filled skutterudite LaFe$_4$Sb$_{12}$ by r²SCAN (remark: doubtful) => density of states within about 0.4 eV of the Fermi energy 0.268 states/eV per atom, spin polarization ratio near the Fermi energy -77.81 %
HfO$_2$ (hafnium(IV) oxide) (space group P4$_2$/nmc), neutral O vacancy (V$_{\mathrm{O}}$), +2.25% biaxial (001) strain, 24-atom supercell, Hf-rich conditions by LDA => E$_{form}$ 0.99 eV
Sc3InAlN5 (space group I4mm), (110) surface, 6.7 Å film by MS2 (remark: doubtful: it includes the strain energy of another functional's geometry) => surface energy 1.10 J/m²
AuSbTe$_2$ (space group R3m) by LDA => density of states within about 0.4 eV of the Fermi energy 0.576 states/eV per atom
(100) RhCuAl$_4$ surface (space group I422), 11.9 Å thick film by GGA-PBEsol (remark: doubtful: it includes the strain energy of another functional's geometry) => surface energy 1.92 J/m²
Al3PAs2 (space group I-4m2), S substituting for P, 1 in 5 by r²SCAN => unit-cell parameter a 3.951 Å, lattice parameter c 16.84 Å, mean distance between the dopant and its 4 nearest neighbours 2.450 Å, ΔV$_{atom}$/V$_{atom}$ -0.544 %
Ag$_6$ZnIn (space group P4/mmm), neutral Zn vacancy (V$_{\mathrm{Zn}}$), cell size N$_{atoms}$ = 32 by GGA-PBE => density of states within about 0.4 eV of the Fermi energy 0.311 states/eV per atom
Fe$_2$Si (diiron silicide) (space group P$\bar{3}$m1), (10$\bar{1}$0)-oriented surface, 10.1 Å thick film by GGA-PBEsol => density of states within about 0.2 eV of the Fermi energy 0.772 states/eV per atom, spin polarization ratio near the Fermi energy -1.45 %, maximum local spin moment 2.476 μ_B